Calculated properties

Q: What does r2SCAN give for AgGaSi3H2Br3 (space group P-1)?
A: The formation energy is -0.33 eV/atom.

Task: estimate the PBEsol result for Sc2Zr3MoN6 (space group Cmmm).
Answer: bulk modulus 262 GPa

Task: estimate the r2SCAN result for Mn3ScN4 (space group I4/mmm) (remark: the magnetic order is undecided).
Answer: largest atomic moment 3.46 μB, magnetisation 0.64 T, size of the spin polarisation at Fermi level 35 % and lead of parallel spins over the best other order -52 meV per magnetic atom

Q: What does r2SCAN give for TiAs2 (titanium diarsenide) (space group Pnma)?
A: The density is 6.50 g/cm³, the energy above competing phases is 19 meV/atom, the cohesive energy is 4.15 eV/atom and the states at Fermi level is 0.19 per eV per atom.

Task: estimate the r2SCAN result for Bi6MoO12 (space group R-3).
Answer: bulk modulus 69 GPa

Q: What does r2SCAN+rVV10 give for K3TlNbO3F3 (space group Amm2)?
A: The volume is 17.1 Å³/atom.

Q: What does r2SCAN give for BaRuO4 (space group P21/c)?
A: The density is 4.85 g/cm³, the energy above competing phases is 2 meV/atom and the cohesive energy is 5.09 eV/atom.

Task: estimate the r2SCAN result for LaRhAl2 (space group Cmcm).
Answer: magnetic moment 0.00 μB/atom

Q: What does HSEsol give for GdCu8Mg3Si4PTe3Se12 (space group Pm)?
A: The magnetic moment is 0.00 μB/atom.

Experiment gives GaS (P63/mmc) a formation enthalpy of -194.1 kJ/mol (298 K).
Task: estimate the r2SCAN result for 2H-gallium monosulfide.
Answer: formation energy -0.78 eV/atom

Task: estimate the r2SCAN result for HfRuTe (space group F-43m) (elements: metals).
Answer: energy of the cheapest swap of two unlike atoms 3.67 eV

Task: estimate the r2SCAN result for Fe9Ni16Ag2Hg (space group P4/mmm).
Answer: formation energy 0.33 eV/atom